Computed values

According to PBEsol on r2SCAN geometries, a recoiling N atom in BN in F-43m (bonded to 4 B, 184-atom cell at 0 K, kicked about 3° off [110], 33° from pointing at a bonded neighbour, on a line that passes 0.1 Å from the N atom 2.5 Å ahead, one trajectory after a recoil of 29.7 eV) (remark: not checked against measurements) has a total formation energy of the relaxed residual defects of 13.91 eV.

According to r2SCAN, the Mn_Si defect in ruthenium monosilicide in Pm-3m, #221 has a net Bader charge of manganese of 0.83 e, a magnetic moment on the Mn atom of 3.71 Bohr magnetons, a trace of the relaxation volume tensor of 1.3 Å^3, a d_min(Mn-Ru) of 2.58 Å and a d_min(Mn-Si) of 2.88 Å.

According to PBEsol, Cl diffusing along the Ir(111)/TiN(111) CSL interface (Ti termination) (16:13 surface unit cells, twist angle 13.9°, in-plane strain in TiN of 0.8% and 0.8%) (remark: the same calculation in r2SCAN missed its lab check; an idealized interface) has a Cl_Ir–V_Ir pair migration barrier along [-101] of 3.97 eV, a Cl_Ir–V_Ir pair migration barrier along [1-21] of 3.97 eV, an Em of the Cl interstitial/interstitialcy along [-101] of 2.04 eV and an Em of the Cl interstitial/interstitialcy along [1-21] of 2.04 eV.

At the r2SCAN + one-dimensional multiphonon theory with HSE06 coupling level, P on Si's site next to a vacancy of Ge in zinc-blende SiGe in F-43m (an ordered alloy, net spin 1 μB at charge 0 and 0 μB at charge -1) (remark: the same atoms are lower as another defect; the carrier changes its orbital on the way; from an extrapolated curve; other routes probably dominate; near or past the s-wave limit, so it only shows fast capture; such values missed their lab check badly, and real capture can be far faster) shows a direct non-radiative multiphonon capture cross-section for holes at 300 K, defect initially in charge state -1 of 5.3e-13 cm².

At the r2SCAN ΔSCF on r2SCAN+rVV10 geometries level, a C atom (in C10H26MoN3O; bonded to N and 3 C; one of 2 alike) of the adsorbed product of the step O-Mo(NtBu)2(NMe2)* + H2O → O-Mo(NtBu)(NHtBu)(NMe2)(OH)* (earlier: Mo(NtBu)2(NMe2)2 binds at O-H and loses NMe2 as HNMe2) on α-cristobalite SiO2(101) surface with 4.9 single silanol groups per nm² (at a coverage of 0.61/nm²) (remark: not checked against measurements; the product may have lower forms) shows a core-level C 1s binding-energy shift (relative to C bonded to N and 3 C in gaseous Mo(NtBu)2(NMe2)2) of 0.70 eV, an initial-state part of the C 1s shift (relative to C bonded to N and 3 C in gaseous Mo(NtBu)2(NMe2)2) of 1.06 eV and a final-state (screening) part of the C 1s shift (relative to C bonded to N and 3 C in gaseous Mo(NtBu)2(NMe2)2) of -0.36 eV.

According to RPBE//r2SCAN+rVV10, the reaction InCH3(g) + NH2* → NH(InH(CH3))* (insertion in a surface bond) at a surface In atom on otherwise H-terminated InN(0001) (75% H coverage of the top-layer atoms, H bonded to a neighbouring In, lateral cell area 1.30 nm²) (remark: not checked against measurements; the surface rearranged as it relaxed) has an adsorption energy prior to reaction, negative for binding of -1.69 eV and an E_rxn (product vs. separated reactants) of -0.14 eV.

According to HSE06-D3(BJ)//r2SCAN+rVV10, the etch step ClF3(g) → ClF (on 1 Si) + 2 F (each on 1 Si) (ClF3 breaking its Cl-F bond) on unpassivated β-Si3N4 (0001) surface (1.50 nm² supercell) (remark: not checked against measurements; its electronic state is in doubt; the surface is metastable, as it has a lower form) has an energy of reaction (infinitely separated reactants to product) of -7.90 eV.

According to transition-state theory on rev-vdW-DF2//r2SCAN+rVV10, the reaction N-H* + GaCl3 → N-GaCl2* + HCl (first ligand exchange) on GaN (10-10) facet with one Ga–NH2 bond per top Ga and one N–H bond per top N (0.99 nm² surface cell) (remark: r2SCAN+rVV10 missed its lab check on barriers; the products lie above the transition state) has a log10(k/s⁻¹) from the adsorbed state at 100 °C of 3.8, a log10(k/s⁻¹) from the adsorbed state at 200 °C of 5.6, a log10(k/s⁻¹) from the adsorbed state at 300 °C of 6.7 and a log10(k/s⁻¹) from the adsorbed state at 400 °C of 7.5.